| Formula | Symmetry | Case | Functional | Remark | Work function [eV] | lab value |
|---|---|---|---|---|---|---|
| MoCoNiCu | I-4m2 | (100) surface, 7.2 Å film | PBE | - | 4.71 | - |
| ordered W0.6Mo0.4 | Fmmm | (0 1 0) slab, 4.5 Å thick | PBEsol | - | 4.63 | - |
| Ni3In2Bi2 | C2/m | (0 0 1) slab, 5.2 Å thick | r²SCAN+SOC | - | 4.22 | - |
| MnP-type ZrTe | - | (0 1 0) slab, 9.3 Å thick | LDA | - | 3.99 | - |
| TiAl2 | I4_1/amd | (0 0 1) slab, 6.0 Å thick | PBEsol | - | 4.32 | - |
| ScV4N5 | P4/mmm | (1 0 1) slab, 5.6 Å thick | PBE | doubtful: the cells may differ in a second way, such as a distortion that only some of them made, so their differences needn't come from the stated change | 3.48 | - |
| TaVC2 | P4/mmm | (1 1 0) slab, 6.5 Å thick | r2SCAN | - | 3.70 | - |
| Ti2Ga | - | (10-10) thin film, thickness ~8 Å, Ag replacing the outermost Ga atoms | r2SCAN | - | 3.62 | - |
| K2Au3 | - | (100) film, about 7 Å thick, with Ag for the outermost Au | LDA | - | 3.19 | - |
| Mn3Sn | P6_3/mmc | (0001) slab, 8.5 Å thick | PBEsol | - | 4.52 | - |
| ZrPtSi | Pnma | (0 1 0) slab, 5.9 Å thick | PBEsol | - | 4.49 | - |
| gamma-Ni | - | (1 1 0) slab, 14.7 Å thick | revPBE | - | 3.94 | work function = 5.04 eV (fcc, single crystal, (110) face, photoemission) |
| PtTe | P6_3/mmc | (10-10) slab, 18.3 Å thick | PBE | - | 4.62 | - |
| WAl5 | P6322 | (10-10) surface, 8.5 Å film | PBE | - | 4.17 | - |
| Ta2Nb3N5 | C2 | (100) surface, 20.7 Å film | TPSS | - | 3.04 | - |
| K3PtO2 | P42/mnm | (100) surface, 12.5 Å film | PBE | - | 2.63 | - |
| D019 Zr3Al | - | (0001) slab, 5.0 Å thick | PBEsol | - | 4.05 | - |
| half-Heusler YAuPb | - | (1 1 0) slab, 9.5 Å thick | PBEsol | - | 3.78 | - |
| Co3Ni | P4/mmm | (1 1 0) slab, 6.9 Å thick | PBEsol | - | 4.81 | - |
| VSSe | P3m1 | two-dimensional structure, 4-layer slab | LDA | doubtful | 5.08 | - |
| ScVAl2 | Pmmm | (110) surface, 4.6 Å film | PBE | - | 4.02 | - |
| RhCo | P-6m2 | (11-20) slab, 8.0 Å thick | PBE | - | 4.42 | - |
| CaFe2PAs | I4mm | (1 0 0) slab, 3.8 Å thick | PBE | doubtful | 3.86 | - |
| Pd2HgCoO4 | C2/m | (1 0 0) slab, 5.9 Å thick | LDA | - | 4.40 | - |